Computed values

MgSnO3 [R32] by MACE-MPA-0+D3(BJ) (machine-learned potential) => ΔH_f -2.34 eV per atom
InAuO [P4/mmm] by WC (remark: doubtful: it relaxed to a cell whose proportions differ from the given one's by over 8%) => ΔH_f -0.03 eV per atom
NbP [P-6m2] by r2SCAN meta-GGA => ΔH_f -1.10 eV per atom
ordered GaTe0.5Se0.5 [P-6m2] by PET-MAD-S 1.6+D3(BJ) (machine-learned potential) => ΔH_f -0.54 eV per atom
ordered Al0.2Sc0.8N [R-3m] by DFT (PBE) (remark: doubtful: it includes the strain energy of another functional's geometry) => ΔH_f -1.75 eV per atom
IrRu7Ge2Si6 [Pm] by r2SCAN meta-GGA => ΔH_f -0.51 eV per atom
SnGeSi6 [Cm], Cm order with 67% unlike pairs by optB86b-vdW (remark: doubtful: it includes the strain energy of another functional's geometry) => ΔH_f 0.08 eV per atom
Mo3Co3C [Fd-3m] by DFT (PBE) => ΔH_f -0.05 eV per atom
ordered Sc0.25Al0.75N [Cm] by DFT (PBEsol) => ΔH_f -1.51 eV per atom
SnWO5 [I4mm] by DFT (PBE) => ΔH_f -1.63 eV per atom
MgLa6Zn [P4/mmm] by r2SCAN meta-GGA => ΔH_f -0.06 eV per atom
orthorhombic ZnSiN2 [Pna21] by PBE+D3(BJ) (remark: doubtful: it includes the strain energy of another functional's geometry) => ΔH_f -0.87 eV per atom